Simulation summary

We ran r2SCAN+U on a random alloy of Ni0.75Mn0.25MoO4 (P2/c) and found that its mean nearest neighbour distances (Ni–O) is 2.07 Å and its mean nearest neighbour distances (Mn–O) is 2.13 Å.